{"formula": "orthorhombic TiNb5Co3Ni3", "sg": "No. 44", "xc": "PET-OMat-S (machine-learned potential)", "remark": "doubtful: the cell and its end members may not have kept one structure", "mixing energy relative to TiNb5Co6 and TiNb5Ni6 in the Immm structure [meV per atom]": 7.549}